[MACE-MPA-0 (machine-learned potential)] ZrSnSe4 (#31), Nb atom occupying a Zr lattice site, 1 in 4 (remark: doubtful: it includes the strain energy of another functional's geometry): energy of substitution = 1.5 eV